Calculations on NaB3As [P-3m1] with r2SCAN+rVV10 yield a crystallographic density Dx of 3.13 g/cc, a formation energy with respect to competing phases of 135 meV per atom and an atomisation energy per atom of 4.78 eV atom⁻¹.

Calculations on BaThTa4Si4C2 [P4/mmm, No. 123] with r²SCAN yield a crystallographic density Dx of 9.47 g/cc, an atomisation energy per atom of 6.70 eV atom⁻¹ and a D(EF) of 0.484 per eV per atom.

With r2SCAN+U, we obtain for CuMnVO4 [Cmcm, No. 63] a crystallographic density Dx of 4.79 g/cc and a formation energy with respect to competing phases of 25 meV per atom.

Calculations on ordered Ga0.25Al0.75N [Cm, No. 8] with r²SCAN yield a crystallographic density Dx of 4.03 g/cc, a formation energy with respect to competing phases of 5 meV per atom and an atomisation energy per atom of 5.48 eV atom⁻¹.

With r²SCAN, we obtain for Sr3Ge4Se [I4/mcm] a crystallographic density Dx of 4.80 g/cc, a formation energy with respect to competing phases of -4 meV per atom and an atomisation energy per atom of 3.95 eV atom⁻¹.

Calculations on NaSrAlH2F4 [P321, No. 150] with r2SCAN+rVV10 yield a crystallographic density Dx of 3.12 g/cc, a formation energy with respect to competing phases of 40 meV per atom and an atomisation energy per atom of 4.37 eV atom⁻¹.

With r2SCAN+rVV10, we obtain for CsAgHfTe3 [Cmcm, No. 63] a crystallographic density Dx of 6.75 g/cc, a formation energy with respect to competing phases of 39 meV per atom and an atomisation energy per atom of 3.91 eV atom⁻¹.

With r²SCAN, we obtain for SrZr2Ga2O [Pmmn] a crystallographic density Dx of 6.26 g/cc, a formation energy with respect to competing phases of 79 meV per atom, an atomisation energy per atom of 5.01 eV atom⁻¹ and a D(EF) of 0.49 per eV per atom.

With r²SCAN, we obtain for MgIr8Ga7 [Pm-3m, No. 221] a crystallographic density Dx of 15.36 g/cc, a formation energy with respect to competing phases of 3 meV per atom, an atomisation energy per atom of 5.40 eV atom⁻¹ and a D(EF) of 0.16 per eV per atom.

Calculations on CaAgHgScO4 [P2/m, No. 10] with r²SCAN yield a crystallographic density Dx of 6.26 g/cc, a formation energy with respect to competing phases of 29 meV per atom and an atomisation energy per atom of 4.78 eV atom⁻¹.

With HSEsol, we obtain for Cs7NaPt4Br8Cl16 [Cmm2, No. 35] a crystallographic density Dx of 4.42 g/cc and a formation energy with respect to competing phases of 12 meV per atom.

Calculations on CsCu2VSe4 [Ama2, No. 40] with r²SCAN yield a crystallographic density Dx of 4.83 g/cc, a formation energy with respect to competing phases of -24 meV per atom and an atomisation energy per atom of 3.77 eV atom⁻¹.

Calculations on KTlLa4O4Te3 [Cmmm, No. 65] with PBEsol yield a crystallographic density Dx of 6.58 g/cc and a formation energy with respect to competing phases of 28 meV per atom.

Calculations on Ti6C5Sb [P6_3/mmc, No. 194] with r²SCAN yield a crystallographic density Dx of 5.58 g/cc, a formation energy with respect to competing phases of 9 meV per atom, an atomisation energy per atom of 6.63 eV atom⁻¹ and a D(EF) of 0.19 per eV per atom.

With r²SCAN, we obtain for Li2B3C2N [Cmcm, No. 63] a crystallographic density Dx of 2.12 g/cc, a formation energy with respect to competing phases of 62 meV per atom and an atomisation energy per atom of 5.84 eV atom⁻¹.

Calculations on Mg12Zn3TcTe16 [I-43m, No. 217] with r²SCAN yield a crystallographic density Dx of 4.16 g/cc, a formation energy with respect to competing phases of 76 meV per atom and an atomisation energy per atom of 2.95 eV atom⁻¹.

With r2SCAN+rVV10, we obtain for AlSeBr7 [Pc, No. 7] a crystallographic density Dx of 3.66 g/cc, a formation energy with respect to competing phases of -19 meV per atom and an atomisation energy per atom of 2.51 eV atom⁻¹.

Calculations on Pt14PTe13 [R3, No. 146] with r²SCAN yield a crystallographic density Dx of 11.17 g/cc, a formation energy with respect to competing phases of 28 meV per atom, an atomisation energy per atom of 4.39 eV atom⁻¹ and a D(EF) of 0.46 per eV per atom.

Calculations on Li2MgZrO4 [Imm2, No. 44] with r²SCAN yield a crystallographic density Dx of 4.03 g/cc, a formation energy with respect to competing phases of 14 meV per atom and an atomisation energy per atom of 5.68 eV atom⁻¹.

Calculations on TbY3Au2As4 [P63/mmc] with r²SCAN yield a crystallographic density Dx of 8.08 g/cc, a formation energy with respect to competing phases of 101 meV per atom and a D(EF) of 0.13 per eV per atom.

Calculations on Y2BeB2O7 [P-421m] with r²SCAN yield a crystallographic density Dx of 4.59 g/cc, a formation energy with respect to competing phases of 14 meV per atom and an atomisation energy per atom of 6.99 eV atom⁻¹.

Calculations on IrPt6CuSi4 [P-43m] with r²SCAN yield a crystallographic density Dx of 14.07 g/cc, a formation energy with respect to competing phases of 32 meV per atom, an atomisation energy per atom of 5.99 eV atom⁻¹ and a D(EF) of 0.28 per eV per atom.

Calculations on EuAu2In4 [Pnma, No. 62] with r²SCAN yield a crystallographic density Dx of 10.21 g/cc, a formation energy with respect to competing phases of -8 meV per atom, an atomisation energy per atom of 3.18 eV atom⁻¹ and a D(EF) of 0.41 per eV per atom.

Calculations on Ni3Ge2 [Pnma, No. 62] with r²SCAN yield a crystallographic density Dx of 8.54 g/cc, a formation energy with respect to competing phases of -2 meV per atom, an atomisation energy per atom of 4.61 eV atom⁻¹ and a D(EF) of 0.57 per eV per atom.

Calculations on Ni30OsSi9 [C2/m, No. 12] with r²SCAN yield a crystallographic density Dx of 8.66 g/cc and an atomisation energy per atom of 5.09 eV atom⁻¹.

Calculations on AcVO4 [Cmce, No. 64] with r²SCAN yield a crystallographic density Dx of 5.83 g/cc, a formation energy with respect to competing phases of 28 meV per atom and an atomisation energy per atom of 6.53 eV atom⁻¹.

Calculations on Na2SrTeI2 [P4/nmm] with r2SCAN+rVV10 yield a crystallographic density Dx of 4.11 g/cc, a formation energy with respect to competing phases of 12 meV per atom and an atomisation energy per atom of 3.24 eV atom⁻¹.

With r2SCAN+rVV10, we obtain for CsHf2ZrTiN5 [R3m, No. 160] a crystallographic density Dx of 8.75 g/cc, a formation energy with respect to competing phases of 68 meV per atom, an atomisation energy per atom of 6.59 eV atom⁻¹ and a D(EF) of 0.17 per eV per atom.

Calculations on NiPt6Ga2 [C2/m] with r²SCAN yield a crystallographic density Dx of 17.24 g/cc, a formation energy with respect to competing phases of 66 meV per atom, an atomisation energy per atom of 5.31 eV atom⁻¹ and a D(EF) of 0.59 per eV per atom.

Calculations on YCuS2 [P3m1, No. 156] with r²SCAN yield a crystallographic density Dx of 4.45 g/cc and an atomisation energy per atom of 5.07 eV atom⁻¹.

With r²SCAN, we obtain for Ni2ZnGe [Fm-3m, No. 225] a crystallographic density Dx of 8.99 g/cc, a formation energy with respect to competing phases of 49 meV per atom, an atomisation energy per atom of 3.86 eV atom⁻¹ and a D(EF) of 0.44 per eV per atom.

Calculations on BaNb2O4 [Cmm2, No. 35] with r²SCAN yield a crystallographic density Dx of 6.42 g/cc, a formation energy with respect to competing phases of 45 meV per atom and an atomisation energy per atom of 6.60 eV atom⁻¹.